First-principles data

We ran r2SCAN on Sr3Cu9Ga2 (space group Immm) and found that its E_f is -0.11 eV/atom. When In2 Ir1 Rh1 (space group P4/mmm, tetragonal) is calculated with r2SCAN, the E_f is -0.33 eV/atom. We ran r2SCAN on Ba1 Pd1 Si4 (space group C2/m, monoclinic) and found that its E_f is -0.34 eV/atom. When Cu1 Ni1 Te4 (space group C2/m, monoclinic) is calculated with r2SCAN, the E_f is -0.10 eV/atom. When YZrAg (space group Cmcm) is calculated with r2SCAN, the E_f is -0.13 eV/atom. When At1 Sc1 Se1 (space group Pmmn, orthorhombic) is calculated with r2SCAN+rVV10, the E_f is -1.61 eV/atom. When YPtCuGa2 (space group P4/nmm) is calculated with r2SCAN, the E_f is -0.77 eV/atom. We ran r2SCAN+rVV10 on Br6 Rb4 Sr1 (space group R-3c, rhombohedral) and found that its E_f is -2.11 eV/atom. When Ce5 Ga3 (space group I4/mcm, tetragonal) is calculated with r2SCAN, the E_f is -0.45 eV/atom. We ran r2SCAN on RbNp(PO4)2 (space group P-3) and found that its E_f is -2.68 eV/atom. When Ni1 S1 Tl1 (space group P21/c, monoclinic) is calculated with r2SCAN+rVV10, the E_f is -0.35 eV/atom. We ran r2SCAN on Ge3 Rh1 Y1 (space group P2/m, monoclinic) and found that its E_f is -0.66 eV/atom. When Ba6SnTe3I2 (space group C2/m) is calculated with r2SCAN+rVV10, the E_f is -1.78 eV/atom. We ran r2SCAN on Al3 Fe1 V12 (space group Pmmm, orthorhombic) and found that its E_f is -0.15 eV/atom. We ran r2SCAN+rVV10 on C5H8N2O2 (space group Pnma) and found that its E_f is -0.32 eV/atom. We ran r2SCAN+rVV10 on LaY3Te6 (space group P21/m) and found that its E_f is -1.73 eV/atom. When C12H13NO4 (space group P-1, triclinic) is calculated with r2SCAN+rVV10, the E_f is -0.30 eV/atom. When FeNi6Zn5 (space group Cmmm) is calculated with r2SCAN, the E_f is -0.21 eV/atom. When S1 Sr2 Te1 (space group P63/mmc, hexagonal) is calculated with r2SCAN+rVV10, the E_f is -2.20 eV/atom. When Co2 Y1 Zr2 (space group I4/mmm, tetragonal) is calculated with r2SCAN, the E_f is -0.10 eV/atom. When Cu1 Pt9 Zr2 (space group P4/mmm, tetragonal) is calculated with r2SCAN, the E_f is -0.79 eV/atom. We ran r2SCAN on Dy2MgSi2 (space group P4/mbm) and found that its E_f is -0.79 eV/atom. We ran r2SCAN on As1 Li2 S4 Tl1 (space group I-42m, tetragonal) and found that its E_f is -0.76 eV/atom. We ran r2SCAN on Li6WAs4 (space group P63mc) and found that its E_f is -0.64 eV/atom.